DFT results

At the DD-RSH-CAM level, a cobalt atom occupying a neodymium lattice site in rhombohedral KNdS<sub>2</sub> [R-3m, No. 166] (remark: further charges may be stable; 4f levels left out) shows a (4+/2+) level relative to the valence band maximum of 0.89 eV, a (4+/2+) level's depth below the conduction band minimum of 2.98 eV, a (2+/-) level relative to the valence band maximum of 1.01 eV and a (2+/-) level's depth below the conduction band minimum of 2.86 eV. At the r2SCAN with HSE06 band edges level, Va(O) in Ba₂LaNbO₆ [C2/m] (site 4i at 0.27 0 0.2, in the growth that favours it most) (remark: further charges may be stable) shows a defect formation energy at the valence band maximum (q = +2) of -6.54 eV, a defect formation energy at the valence band maximum (q = +1) of -2.81 eV and a defect formation energy at the valence band maximum (q = 0) of 1.54 eV. At the r2SCAN+rVV10 level, the (10-1) surface of Ba2SiTe4 [P21/m] (ending in Ba over Te) shows a vertical relaxation of surface barium (negative towards the centre of the slab) of -0.34 angstrom. At the HSE level, the (10-11) facet of CaAl₂Ge₂O₈ [P-3] (top layer O, then Al, from the bulk band edges) shows an E_vac − E_CBM of 3.29 eV. According to r²SCAN, the (10-2) surface of PrSc3(BO3)4 [C2/c] (ending in half a plane of B4O12 over PrSc3) has a surface energy per unit area of 1.42 J/m². At the r2SCAN+U+rVV10 level, InV(BF₄)F₂ [P1] shows an exfoliation energy normalised by in-plane area of 8.7 meV/Å^2, an E_exfol/atom of 23 meV/atom, a vacuum potential jump across the isolated layer of 0.25 eV, a net moment μ_net of the free-standing layer of 3 μB per formula unit and a monolayer thickness between outermost atomic centers of 4.16 angstrom. At the r2SCAN with HSE06 band edges level, Na(C) in diamond (carbon) (in the growth that favours it most) shows a defect formation energy with EF halfway between the VBM and CBM of 13.04 eV. At the r²SCAN level, the (10-10) facet of SrRh₆SiAs₃ [P-6m2] (top layer 2 As, then Rh) shows an electron work function of 4.35 eV. According to r²SCAN, the (211) facet of A-site-ordered perovskite LaCu₃Ru₄O₁₂ (top layer O, then CuRu (out of LaCuRu₂) and O) has an electron work function of 4.90 eV. According to r²SCAN, the (Va(Ge)–C(Ge)) defect complex in diamond-cubic germanium [Fd-3m] has a binding energy (positive if bound) for (C(Ge)–Va(Ge)) (q = 0) formed from C(Ge) (q = 0) + Va(Ge) (q = 0) of 0.12 eV, a binding energy (positive if bound) for (C(Ge)–Va(Ge)) (q = -1) formed from C(Ge) (q = 0) + Va(Ge) (q = -1) of 0.14 eV, a binding energy (positive if bound) for (C(Ge)–Va(Ge)) (q = -2) formed from C(Ge) (q = 0) + Va(Ge) (q = -2) of 0.13 eV and a binding energy (positive if bound) for (C(Ge)–Va(Ge)) (q = -3) formed from C(Ge) (q = 0) + Va(Ge) (q = -3) of 0.12 eV. According to r²SCAN, CoNb₄S₈ [P6₃/mmc] has a nearest-neighbour Co–S distance of 2.41 angstrom and a nearest-neighbour Nb–S distance of 2.44 angstrom. At the r²SCAN level, the (010) surface of Gd3Co2Ge4 [C2/m] (ending in Gd3Co2Ge4 over Gd3Co2Ge4) shows a half the trace of the surface stress tensor (tensile positive) of 1.2 N/m. According to r²SCAN, a self-localized electron in ZrSi₂O₆ [C2/c] has an energy gain of the trapped state over the delocalized state of 0.96 eV, a level position below the CBM of 2.25 eV, an energy cost of the lattice distortion of 1.29 eV and a hopping activation energy Ea of 0.10 eV. According to r2SCAN+U+rVV10, MnV₂Br₆ [C2/m] has an exfoliation energy normalised by in-plane area of 13.2 meV/Å^2, an E_exfol/atom of 55 meV/atom, an ionisation energy I of the free-standing layer of 5.97 eV and a single-layer electron affinity of 3.05 eV. At the r2SCAN with HSE06 band edges level, Si on N's site in α-Si3N4 [P31c] (site 2a at 0 0 0.29) (remark: further charges may be stable) shows a zero-phonon line energy E_ZPL for capture of a hole by the defect with charge -1 of 4.44 eV, a relaxation energy for hole capture in charge state -1 of 0.77 eV, a mean phonon energy ħω for hole capture at q = -1 of 86 meV, a Huang–Rhys factor S (lower bound, hole capture, q = -1) of 8.9, a crossing-point barrier for nonradiative multiphonon hole capture by the center in charge state -1 of 4.39 eV and a photoluminescence peak energy for radiative recombination of a valence-band hole with the defect in charge state -1 of 3.67 eV. At the r2SCAN+rVV10 level, Ca(SH)Cl [C2/m] shows a single-layer electron affinity of 1.61 eV, a monolayer thickness between outermost atomic centers of 5.32 angstrom, a center-to-center distance between adjacent layers in the bulk of 6.02 angstrom and a nearest atom-pair distance across the interlayer gap of 2.57 angstrom.